Compound	System	Theory	Remark	Result
NH$_{3}$ on the α-cristobalite SiO$_{2}$(101) facet with 4.9 Si–CH$_{3}$ moieties per nm²	coverage 0.61 per nm², intact	r²SCAN+rVV10	-	adsorption-induced deformation energy of the surface 0.03 eV; adsorbate strain energy (distortion/interaction analysis) 0.00 eV; E$_{int}$ between the deformed adsorbate and surface -0.30 eV; nonlocal dispersion component of E$_{ads}$ -0.13 eV; change in zero-point energy upon adsorption 0.06 eV; maximum harmonic frequency of the adsorbate 3582 cm⁻¹
BCl$_{3}$ on Si(100)-(2×1) bearing an OH–H pair on every dimer in the same-side (non-alternating) arrangement along the row	coverage 0.85 per nm², intact	r²SCAN+rVV10	at best metastable, as a reacted form is lower in r2SCAN+rVV10	adsorption-induced deformation energy of the surface 0.39 eV; adsorbate strain energy (distortion/interaction analysis) 1.24 eV; E$_{int}$ between the deformed adsorbate and surface -2.69 eV; nonlocal dispersion component of E$_{ads}$ -0.33 eV; change in zero-point energy upon adsorption 0.03 eV; maximum harmonic frequency of the adsorbate 836 cm⁻¹
adsorbed SiHCl$_{3}$ on hydroxylated alpha-Al$_{2}$O$_{3}$(0001), 15.3 bridging OH/nm²	coverage 0.73 per nm², intact	r²SCAN+rVV10	-	adsorption-induced deformation energy of the surface 0.02 eV; adsorbate strain energy (distortion/interaction analysis) 0.02 eV; E$_{int}$ between the deformed adsorbate and surface -0.52 eV; nonlocal dispersion component of E$_{ads}$ -0.27 eV; change in zero-point energy upon adsorption 0.01 eV; maximum harmonic frequency of the adsorbate 2328 cm⁻¹
EtI adsorbed on amorphous HfO2 with 6.7 OH per nm²	coverage 0.84 per nm², intact	r²SCAN+rVV10	one small patch, and a learned potential made the glass	adsorption-induced deformation energy of the surface 0.05 eV; adsorbate strain energy (distortion/interaction analysis) 0.00 eV; E$_{int}$ between the deformed adsorbate and surface -0.89 eV; nonlocal dispersion component of E$_{ads}$ -0.42 eV